Simulation summary

Ga2SnVO6 in R3, No. 146 / r2SCAN+U (remark: the magnetic order is undecided) / net magnetic moment μ: 0.0 μ_B/atom
SrMgMo2N4 in P-3m1, No. 164 / r²SCAN / net magnetic moment μ: 0.0 μ_B/atom